Calculated properties

Crystal & Functional & Remark & Work of separation (WoS) [J/m²] \\
\hline
cubic LaPd$_3$(100)/half-Heusler YNiSb(100) stack & r2SCAN+rVV10 & this method failed a lab check: work of separation & 2.77 \\